Calculated properties

r²SCAN gives interstitial rhenium (Re(i)) diffusion in ZrB2 (P6/mmm) (remark: not checked against measurements; may not be converged with the cell's size) a solution energy at the highest saddle (against bulk Re) of 13.73 eV. PBEsol on r2SCAN geometries predicts that In migration by the interstitial mechanism in TiB2 (P6/mmm) (remark: not checked against measurements; may not be converged with the cell's size) has a solution energy at the highest saddle (against bulk In) of 16.94 eV.